Calculations on a freestanding Hf₀.₅Zr₀.₅O₂ membrane with (111) faces and 5 cation layers, derived from the polar oIII polymorph (Pca2_1) (polar axis c, Hf and Zr in alternate planes, with 1 H2O taken up on each face and 1 × (H⁺ taken off on the positive face and H⁺ added on the negative face) per 45 Å² cell) with one-shot HSE06 on r2SCAN+rVV10 orbitals and geometries (remark: this method missed its lab check; sensitive to the arrangement of H; the k-mesh can miss a band edge) yield an ionization energy from the bulk VBM at the positive polar surface of 7.72 eV and an IE from the bulk valence band edge (P⁻ face) of 7.04 eV. With r2SCAN+rVV10, we obtain for an unsupported (110) thin film of polar orthorhombic HfO₂ (space group Pmn21) with a thickness of 5 metal-atom layers (indexed on a 3.4 × 5.1 × 3.8 Å cell, with 2 × (O replaced by NH) on each face per 47 Å² cell) (remark: not checked against measurements; sensitive to the arrangement of H; the k-mesh can miss a band edge) an average ionization potential of the two surfaces of 5.75 eV, a χ (mean of both faces) of 1.88 eV and a calculated band gap (counting any surface states) of 3.86 eV. Calculations on a freestanding ZrO₂ membrane with (110) faces and 8 cation layers, derived from the polar oIII polymorph (Pca2_1) (polar axis c, at +1.5% biaxial strain, bare) with one-shot HSE06 on r2SCAN+rVV10 orbitals and geometries (remark: not checked against measurements; the k-mesh can miss a band edge) yield an average ionization potential of the two surfaces of 6.71 eV, a χ (mean of both faces) of 1.46 eV and a calculated band gap (counting any surface states) of 5.26 eV.